DFT results

* clean Cu(111), surface Cu atom (bonded to 9 Cu, and to N of the adsorbate; 0.2 Å above the adsorbate-free surface's top heavy atom) beside intact adsorbed tBuNH2, coverage 1.14 × 10¹⁴ cm⁻²: r2SCAN ΔSCF on r2SCAN+rVV10 geometries (remark: its lab check passed, but had no case like this) Cu 2p3/2 binding energy (referenced to the Fermi level, calibrated to one measured line) 932.51 eV, Cu 2p3/2 core-level shift with respect to the substrate line -0.30 eV, initial-state contribution to the Cu 2p3/2 core-level shift relative to the substrate peak -0.22 eV, final-state component of the Cu 2p3/2 CLS (referenced to the substrate line) -0.08 eV